Calculated properties

Task: estimate the AM05 result for CrV₂MoN₄ (#156) (P3m1 order with 4% unlike pairs) (remark: doubtful: it includes the strain energy of another functional's geometry).
Answer: energy relative to the P3m1 order with 9% unlike pairs -17.78 meV/atom